Calculated properties

Task: estimate the r2SCAN+rVV10 result for a neutral selenium interstitial in trigonal TaW₃Se₅Te₃ (P3m1, trigonal) (vs. pure elements, 48 atoms/cell).
Answer: formation energy 3.1 eV

Q: What does DFT-PBEsol give for a neutral missing cesium atom in orthorhombic Cs₂ZrO₃ (Cmcm, orthorhombic) (vs. pure elements, 36 atoms/cell)?
A: The formation energy is 3.5 eV.

Q: What does SCAN+rVV10 give for a neutral missing arsenic atom in triclinic Ca₂AlGeAs (P1̄, triclinic) (vs. pure elements, 30 atoms/cell) (remark: doubtful: it includes the strain energy of another functional's geometry)?
A: The formation energy is 3.2 eV.

Q: What does r2SCAN+SOC give for a neutral missing palladium atom in tetragonal Mg₂Pd (I4₁/amd, tetragonal) (48-atom host supercell, Mg-rich regime) (remark: doubtful: it includes the strain energy of another functional's geometry)?
A: The formation energy is 0.4 eV.

Task: estimate the DFT (LDA) result for a neutral Se vacancy (site 4 of 5) in Ga8Se5S3 (P3m1) (48-atom cell, from the pure elements) (remark: doubtful: it includes the strain energy of another functional's geometry).
Answer: formation energy 2.7 eV

Task: estimate the DFT (LDA) result for a neutral O interstitial in Zr8C4O (P-4m2) (26-atom cell, from the pure elements) (remark: doubtful: it includes the strain energy of another functional's geometry).
Answer: formation energy -6.5 eV

Q: What does MACE-MPA-0 (machine-learned potential) give for a neutral zinc interstitial in trigonal ordered Mg₀.₂₅Cd₀.₁₂₅Zn₀.₆₂₅O (P3m1, trigonal) (vs. pure elements, 48 atoms/cell)?
A: The formation energy is 1.5 eV.

Task: estimate the r2SCAN+D3(BJ)-ATM result for a neutral Te vacancy in CdZn2STe2 (I-4m2) (30-atom cell, from the pure elements) (remark: doubtful: it includes the strain energy of another functional's geometry).
Answer: formation energy 2.4 eV

Q: What does DFT-PBEsol give for a neutral missing sulfur atom (site 6 of 7) in trigonal ordered Cd₀.₆₂₅Zn₀.₃₇₅S₀.₈₇₅Se₀.₁₂₅ (P3m1, trigonal) (vs. pure elements, 48 atoms/cell)?
A: The formation energy is 2.4 eV.

Q: What does BEEF-vdW give for a neutral Ba vacancy in BaTiV2O8 (C2/m) (48-atom cell, from the pure elements) (remark: doubtful: it includes the strain energy of another functional's geometry)?
A: The formation energy is 10.8 eV.

Q: What does DFT-r2SCAN give for a neutral missing silicon atom (site 5 of 8) in orthorhombic GeSi₁₁ (Fmm2, orthorhombic) (36-atom host supercell, Ge-rich regime)?
A: The formation energy is 3.8 eV.

Q: What does PET-OMat-S (machine-learned potential) give for a neutral Ga vacancy (next to 3 P and 1 Sb) in In4Ga2P3Sb3 (P1) (36-atom cell, from the pure elements)?
A: The formation energy is 1.6 eV.

Q: What does DFT (LDA) give for a neutral missing aluminum atom (site 3 of 4) in monoclinic Al₆PAs₅ (Cm, monoclinic) (vs. pure elements, 36 atoms/cell) (remark: doubtful: it includes the strain energy of another functional's geometry)?
A: The formation energy is 4.6 eV.

Q: What does DFT-r2SCAN give for a neutral oxygen interstitial in cubic K₃CoN₆O₁₂ (Fm3̄, cubic) (vs. pure elements, 44 atoms/cell)?
A: The formation energy is 0.2 eV.

Q: What does PET-OMat-S (machine-learned potential) give for a neutral Zn vacancy (site 2 of 4) in Cd4Zn4S7Te (Pm) (32-atom cell, from the pure elements)?
A: The formation energy is 2.7 eV.

Q: What does DFT-r2SCAN give for a neutral missing lithium atom (4-fold site) in monoclinic ordered K₀.₄Li₀.₆I (C2/m, monoclinic) (vs. pure elements, 30 atoms/cell)?
A: The formation energy is 3.7 eV.

Task: estimate the DFT-PBEsol result for a neutral missing aluminum atom in trigonal Sr₃Al₂SnO₉ (P3̄m1, trigonal) (vs. pure elements, 45 atoms/cell).
Answer: formation energy 13.2 eV

Q: What does r2SCAN+rVV10 give for a neutral missing nickel atom in trigonal Co₂Ni₃Cu (P3̄m1, trigonal) (vs. pure elements, 36 atoms/cell) (remark: doubtful: it includes the strain energy of another functional's geometry)?
A: The formation energy is 1.7 eV.

Q: What does DFT-PBEsol give for a neutral missing rubidium atom in tetragonal RbMgBi (P4/nmm, tetragonal) (vs. pure elements, 24 atoms/cell)?
A: The formation energy is 1.7 eV.

Task: estimate the DFT-PBEsol result for a neutral missing copper atom in tetragonal Li₂Cu₂TiS₄ (I4̄2m, tetragonal) (vs. pure elements, 36 atoms/cell).
Answer: formation energy 1.4 eV

Task: estimate the DFT-HSE06 result for a neutral molybdenum-on-tantalum antisite defect in orthorhombic TaNb₂W₄Mo (Pmmm, orthorhombic) (vs. pure elements, 32 atoms/cell) (remark: doubtful: it includes the strain energy of another functional's geometry).
Answer: formation energy -0.1 eV

Q: What does DFT-PBEsol give for a neutral missing zirconium atom in hexagonal Zr₂MoB₆ (P6/mmm, hexagonal) (vs. pure elements, 27 atoms/cell)?
A: The formation energy is 3.9 eV.

Q: What does AM05 give for a neutral missing bismuth atom (site 1 of 2) in rhombohedral MnBi₂GeS₆ (R3, rhombohedral) (vs. pure elements, 30 atoms/cell) (remark: not the ground state; doubtful: it includes the strain energy of another functional's geometry)?
A: The formation energy is 2.2 eV.

Q: What does PET-OMAD-S (machine-learned potential) give for a neutral missing silicon atom (site 1 of 9) in trigonal Sn₂Si₉C (P3m1, trigonal) (vs. pure elements, 36 atoms/cell) (remark: doubtful: a label or description may not fit the structure that was computed)?
A: The formation energy is 0.9 eV.

Q: What does DFT-HSE06 give for a neutral aluminum-on-phosphorus antisite defect (next to 4 Al) in orthorhombic ordered In₀.₄Al₀.₆P₀.₄As₀.₆ (Imm2, orthorhombic) (vs. pure elements, 30 atoms/cell) (remark: doubtful: it includes the strain energy of another functional's geometry)?
A: The formation energy is 4.1 eV.

Q: What does DFT-HSE06 give for a neutral missing arsenic atom (site 4 of 4) in rhombohedral ordered Ga₀.₄Al₀.₆P₀.₂As₀.₈ (R3m, rhombohedral) (vs. pure elements, 70 atoms/cell)?
A: The formation energy is 4.3 eV.

Q: What does DFT-r2SCAN give for a neutral missing palladium atom in rhombohedral LaPdAg₂In₄ (R3̄m, rhombohedral) (vs. pure elements, 32 atoms/cell)?
A: The formation energy is 1.1 eV.

Task: estimate the optB88-vdW result for a neutral H interstitial in PtAgF6 (R-3) (32-atom cell, from the pure elements) (remark: doubtful: it includes the strain energy of another functional's geometry).
Answer: formation energy -1.4 eV

Q: What does DFT (LDA) give for a neutral gallium-on-indium antisite defect in tetragonal ordered In₀.₂₅Ga₀.₇₅P₀.₅As₀.₅ (P4̄m2, tetragonal) (vs. pure elements, 32 atoms/cell) (remark: doubtful: it includes the strain energy of another functional's geometry)?
A: The formation energy is -0.2 eV.

Q: What does MACE-MPA-0 (machine-learned potential) give for a neutral O interstitial in In2GaSb3 (P21) (24-atom cell, from the pure elements)?
A: The formation energy is -1.3 eV.

Q: What does MACE-MPA-0 (machine-learned potential) give for a neutral magnesium-on-titanium antisite defect in tetragonal MgTi₂Pt₂ (P4/mbm, tetragonal) (vs. pure elements, 30 atoms/cell)?
A: The formation energy is 0.1 eV.

Task: estimate the DFT (LDA) result for a neutral missing tin atom in orthorhombic CsKZnSn (Ama2, orthorhombic) (vs. pure elements, 32 atoms/cell) (remark: doubtful: it includes the strain energy of another functional's geometry).
Answer: formation energy 1.8 eV